DFT results

B4UW [Cmmm], Sr substituting for U, 1 out of 4 / PBEsol (remark: doubtful) / total spin magnetic moment of the cell: 2.403 μ_B / maximum local spin moment: 0.706 μ_B
InAl5Sb6 [Pm], neutral Sb vacancy (site 5 of 6), 24-atom cell / r2SCAN (remark: doubtful) / total spin magnetic moment of the cell: 0.333 μ_B / maximum local spin moment: 0.054 μ_B
Mg2C3 [Pnnm], Re substituting for Mg, 12.5% Re / r2SCAN / total spin magnetic moment of the cell: 0.937 μ_B / maximum local spin moment: 0.338 μ_B
CsCuLa2Se4 [Cmcm], neutral La vacancy, supercell of 32 atoms / r2SCAN+D3(BJ)-ATM / total spin magnetic moment of the cell: 3 μ_B / maximum local spin moment: 0.286 μ_B
Nb2Tl5S4Cl9 [Immm], Cd substituting for Tl (6-fold site), 1 in 10 / PBEsol (remark: doubtful) / total spin magnetic moment of the cell: 0.289 μ_B / maximum local spin moment: 0.020 μ_B
AgCu2PS4 [Pmn2_1], I substituting for S (site 2 of 3), 1 out of 16 / PBEsol / total spin magnetic moment of the cell: 0.998 μ_B / maximum local spin moment: 0.183 μ_B
calcium dioxide (CaO2) [C2/c], Na substituting for Ca, 1 out of 18 / mTASK / total spin magnetic moment of the cell: 1 μ_B / maximum local spin moment: 0.126 μ_B
Ag2Ba2F2SeTe [P4mm], neutral Ag-on-Se antisite, supercell of 32 atoms / r2SCAN+D3(BJ)-ATM (remark: doubtful) / total spin magnetic moment of the cell: 1 μ_B
Cd3Hg3S5Te [P3m1], Al substituting for Hg (site 3 of 3), 1 out of 9 / PBEsol+D3(BJ) (remark: doubtful) / total spin magnetic moment of the cell: 0.000 μ_B / maximum local spin moment: 0.000 μ_B
LaTaO4 [Cmc21], Pd substituting for Ta, 12.5% Pd / r2SCAN / total spin magnetic moment of the cell: 1 μ_B
CaCl4Mn, Ga substituting for Mn in a sheet, 1 out of 6 / r2SCAN+rVV10 / total spin magnetic moment of the cell: 26 μ_B / maximum local spin moment: 4.587 μ_B
CrIr7 [Fm-3m], Pt substituting for Ir (next to 12 Ir), 1 out of 28 / HSE06 (remark: doubtful) / total spin magnetic moment of the cell: 7.613 μ_B
thallium(I) orthoborate (Tl3BO3) [P6_3/m], Zn substituting for B, 1 out of 4 / HSE06 (remark: doubtful) / total spin magnetic moment of the cell: 0.250 μ_B / maximum local spin moment: 0.025 μ_B
Cs4Se9Sn3Sr [R3], neutral Cs vacancy (8-fold site), supercell of 34 atoms / r2SCAN / total spin magnetic moment of the cell: 1 μ_B / maximum local spin moment: 0.173 μ_B
Ac2MnO2Se2 [P-1], neutral Se interstitial, 28-atom cell / r2SCAN / total spin magnetic moment of the cell: 0.000 μ_B / maximum local spin moment: 4.136 μ_B
copper(I) tetracyanoborate (CuBC4N4) [P-43m], Zr substituting for Cu, 1 out of 4 / r2SCAN / total spin magnetic moment of the cell: 1 μ_B / maximum local spin moment: 0.317 μ_B
yttrium monoaluminate perovskite, H substituting for O (5-fold site), x_H = 4.17% / PBEsol / total spin magnetic moment of the cell: 1 μ_B / maximum local spin moment: 0.112 μ_B
ordered CdSe0.6Te0.4 [Cm], P substituting for Te (site 1 of 2), 1 out of 6 / LDA (remark: doubtful) / total spin magnetic moment of the cell: 0.001 μ_B / maximum local spin moment: 0.000 μ_B
baddeleyite-type TiO2 [P21/c], W substituting for Ti, 1 in 8 / WC / total spin magnetic moment of the cell: 1.905 μ_B / maximum local spin moment: 0.605 μ_B
Br9CsHf2 [P2/c], S substituting for Br (site 2 of 5), 1 out of 36 / r2SCAN+D3(BJ) / total spin magnetic moment of the cell: 1 μ_B / maximum local spin moment: 0.615 μ_B
AlGa4In3N8 [R3m], Hg substituting for In (site 2 of 3), 1 out of 9 / r2SCAN (remark: doubtful) / total spin magnetic moment of the cell: 0.120 μ_B / maximum local spin moment: 0.038 μ_B
ordered Ga0.75Al0.25Sb [C222_1], neutral Ga-on-Sb antisite (next to 2 Al and 2 Ga), supercell of 32 atoms / r2SCAN (remark: doubtful: the moment doesn't fit the electron count, so bands are partly filled on this k-mesh) / total spin magnetic moment of the cell: 0.889 μ_B / maximum local spin moment: 0.111 μ_B
CsMnTe2 [P-1], neutral Te vacancy (8-fold site), 32-atom cell / r2SCAN (remark: doubtful: the moment doesn't fit the electron count, so bands are partly filled on this k-mesh) / total spin magnetic moment of the cell: 1.574 μ_B / maximum local spin moment: 4.364 μ_B
layered hexagonal MgMoN2, La substituting for Mo, 1 out of 8 / r2SCAN (remark: doubtful) / total spin magnetic moment of the cell: 0.923 μ_B